Calculated properties

At the PBEsol + Boltzmann transport with a constant mean free path level, La2RhSi3 [P6/mmm] (r2SCAN-relaxed structure) (remark: not checked against measurements) shows an orbital MR (B ⊥ I, Bλ = 100 T nm, three-axis average) of 4.3 %, an orbital MR (B ⊥ I, Bλ = 1000 T nm, three-axis average) of 91 %, a longitudinal Lorentz-force magnetoresistance Δρ/ρ0 (three-axis mean, B × mean free path = 100 T nm) of 2.3 % and a longitudinal Lorentz-force magnetoresistance Δρ/ρ0 (three-axis mean, B × mean free path = 1000 T nm) of 31 %.